DFT results

When the neutral point defect Ga_Al in Al1 Ga1 S3 [C2/m, no. 12] (30 atoms/cell) is calculated with HSE06@PBE, the calculated maximum gap around the Fermi energy is 2.311 eV and the calculated HOMO-LUMO energy gap ΔEHL is 2.311 eV.
When the point defect Sn_Si (6-fold site) in ordered Ge0.5Si2.5N4 [R-3m, no. 166] (sublattice concentration 1/10) is calculated with DFT-PBEsol, the calculated maximum gap around the Fermi energy is 1.726 eV and the calculated HOMO-LUMO energy gap ΔEHL is 1.726 eV.
When the point defect Hg_Al in ordered Ga0.5Al0.5N [C222, no. 21] (biaxially strained by -1.5% in the (110) plane ({100} in cubic notation), substituted fraction 1/8) is calculated with PBE+D3(BJ) (remark: doubtful: the moment doesn't fit the electron count, so bands are partly filled on this k-mesh), the calculated maximum gap around the Fermi energy is 1.901 eV and the calculated HOMO-LUMO energy gap ΔEHL is 0.000 eV.
We ran DFT-PBEsol on the neutral point defect In_Ga in ordered ScIn0.5Ga0.5O3 [R3, no. 146] (40 atoms/cell) and found that its calculated maximum gap around the Fermi energy is 3.248 eV and its calculated HOMO-LUMO energy gap ΔEHL is 3.248 eV.